BaAlP2O8 in P-3m1, neutral H interstitial, 36-atom cell, from the pure elements
functional: DFT (r2SCAN)
formation energy: -1.57 eV